Simulation summary

Task: estimate the transition-state theory on rev-vdW-DF2//r2SCAN+rVV10 (no better than guessing on published processes) result for the initial uptake of bis(ethylcyclopentadienyl)ruthenium after the inhibitor butanethiol (100 Pa; a full layer wherever it stays) on bare Cu(111) versus methylated amorphous SiO2 (a model of SiOCH), with 2.8 Si-CH3 and 1.4 OH per nm² (precursor at 10 Pa) (remark: this method missed its lab check on sticking probabilities; first steps on ideal surfaces, not a film's selectivity; one patch of a glass that a learned potential made; the slab may have a lower form; this approach missed its lab check on selectivity; uptake on Cu(111) is rough; uptake on SiOCH may be too high).
Answer: orders of magnitude by which uptake on Cu(111) is faster than on SiOCH at 250 °C -14.4